| Crystal | Space group | Case | measured | Functional | Result |
|---|---|---|---|---|---|
| TiFeCoIn | F4̄3m | - | - | DFT-r2SCAN | lattice constant a 6.011 Å; density 8.487 g/cm³; mean distance to the nearest neighbour 2.603 Å; mean distance from Co to its 8 nearest neighbours 2.603 Å |
| mercury(II) cyanamide | P2₁/c | Zn-for-Hg substitution, doped with 12.5% zinc | - | rVV10 | lattice constant a 5.528 Å; lattice constant b 7.038 Å; lattice constant c 6.827 Å; mean distance from the doped site to its 2 nearest neighbours 2.005 Å; change in volume per atom -2.671 % |
| Co₄Ni | Immm | - | - | DFT-PBEsol | lattice constant a 2.436 Å; lattice constant b 3.485 Å; lattice constant c 12.20 Å; density 9.438 g/cm³; mean distance to the nearest neighbour 2.428 Å; shortest distance between two atoms 2.426 Å |
| potassium iodide | Fm3̄m | - | a = 7.05 Å (298 K), density 3.13 g/cm³ (theoretical density) | DFT-PBEsol | lattice constant a 7.014 Å; density 3.195 g/cm³; mean distance to the nearest neighbour 3.507 Å; mean distance from I to its 6 nearest neighbours 3.507 Å |
| Sr₂Au₂Bi | Cmmm | - | - | DFT-r2SCAN | lattice constant a 4.757 Å; lattice constant b 15.56 Å; lattice constant c 3.840 Å; density 9.092 g/cm³; mean distance to the nearest neighbour 3.054 Å; shortest distance between two atoms 2.803 Å |
| Ba₂SrCl₆ | P6̄2m | S-for-Cl substitution (12-fold site), doped with 5.56% sulfur | - | DFT-HSE06 | lattice constant a 8.073 Å; lattice constant c 4.511 Å; mean distance from the doped site to its 12 nearest neighbours 3.411 Å; change in volume per atom 0.481 % |
| layered perovskite strontium orthotitanate | - | - | a = 3.876, c = 12.561 Å (tetragonal layered perovskite, powder, from SrCO3 + TiO(OH)2, annealed 1100 C, X-ray diffraction) | DFT-r2SCAN | lattice constant a 3.894 Å; lattice constant c 12.61 Å |
| GeBi₂Te₄ | R3̄m | Ca-for-Bi substitution, doped with 12.5% calcium | - | r²SCAN+rVV10 | lattice constant a 4.316 Å; lattice constant c 41.83 Å; mean distance from the doped site to its 6 nearest neighbours 3.146 Å; change in volume per atom -1.136 % |